DFT results

Formula, Symmetry, Case, Method, Remark, Result, lab value
NbWS₂Se₂, P3m1, "bismuth atom occupying a tungsten lattice site, site fraction 1/4", PBE+D3(BJ), -, a-axis length 3.392 Å; lattice constant c 12.16 Å; average distance from the dopant site to its 6 nearest neighbors 2.724 Å; relative variation of the volume per atom 5.308 %, -
CoNiSbI, P3m1, "(11-20) surface, 7.8 Å film", GGA-PBEsol, -, average DOS within approximately ±0.2 eV of the Fermi level 0.878 states/eV per atom, -
germanium nitride (Ge₃N₄), I4̄3d, -, PBEsol0, -, theoretical largest energy gap near the Fermi level 3.676 eV; theoretical energy separation between the highest filled and lowest empty states 3.676 eV, -
ordered Hf₀.₅Zr₀.₅Se₂, C2/m, "two-dimensional structure, number of layers: 2", HSEsol, -, E_vac − E_CBM 5.10 eV, -
MgZn2CdO4, Pm, -, WC, -, CBM effective mass 0.16 m_e, -
Ga₂AlSb₂As, Cm, -, GGA-PBEsol, -, excess enthalpy over a mechanical mixture of Cm Ga₂AlSb₃ and Cm Ga₂AlAs₃ 17.38 meV atom⁻¹, -
AlNbN₂(112̄0) surface, R3̄m, slab thickness = 4.3 Å, DFT-LDA, -, E_vac − EF 4.19 eV, -
hcp silver(0001) surface, -, slab thickness = 7.1 Å, GGA-PBEsol, "doubtful: the k-mesh, or the interpolation on it, may be too coarse", E_vac − EF 4.59 eV, Ag (Fm-3m): work function 4.7 eV (mean of literature values)
ThPdSn, F4̄3m, "zirconium atom occupying a thorium lattice site, site fraction 1/8", GGA-PBEsol, -, ΔE_sub 0.48 eV, -
ordered PbSi₁.₅Ge₂.₅, Cm, -, rSCAN, -, theoretical band-gap energy 0.00 eV, -
ordered PtSe₀.₅S₁.₅, -, two-dimensional structure, GGA-PBE, -, theoretical band-gap energy 1.59 eV, -
CoIr₃Si₄, Pm, -, DFT-LDA, -, theoretical band-gap energy 0.00 eV, -
Ti2N2ClBr, Pmm2, "sheet, 1 layer", PBE+D3(BJ), -, theoretical band-gap energy 0.60 eV, -
YCrO3, Pnma, "(100) surface, 8.3 Å film", GGA-PBEsol, not the ground state, surface energy σ 1.60 J/m^2, -
V₃MoO₈, Immm, -, GGA-PBEsol, -, magnetic moment 0.34 μB per atom, -
ordered Hf₁.₅Zr₀.₅WN₃, R3, -, DFT-LDA, -, theoretical band-gap energy 0.00 eV, -